Calculated properties

osbornite (TiN) by PBE+rVV10L → density of states within about 0.2 eV of the Fermi energy 0.425 states/eV per atom, Fermi-surface average of vF 7.008 10⁵ m/s
strontium titanium manganese oxide Sr2TiMnO6 (P4/mmm) by GGA-PBEsol (remark: not the ground state) → magnetization M 0.30 Bohr magnetons per atom
rhenium ruthenium boride Re2RuB2 (P4/mbm), tungsten replacing rhenium, 25% W by GGA-PBEsol → density of states within about 0.4 eV of the Fermi energy 0.542 states/eV per atom
NaCl-type GdN, (001) surface, 10.0 Å film by GGA-PBE → density of states within about 0.2 eV of the Fermi energy 0.016 states/eV per atom, largest on-site spin moment 6.797 μ_B
ordered Sb2S1.5Te1.5 (Cm), 2D form, 1 layer by PBE+D3 → calculated minimum direct band gap 1.020 eV
intermetallic MnCoPt3Ni3 (P4mm), iron replacing platinum (next to 4 Co, 4 Ni and 4 Pt), 8.33% Fe by GGA-PBEsol → unit-cell parameter a 3.726 Å, length of lattice vector c 7.188 Å, mean dopant-site bond length (CN = 12) 2.582 Å, change in average atomic volume -0.851 %
Pt2Mo-type VNi2 (Immm), (001) surface, 11.1 Å film by r²SCAN → work function Φ 4.99 eV
cuprite Cu2O, (111) surface, 7.3 Å film by GGA-PBEsol → surface energy 0.94 J/m²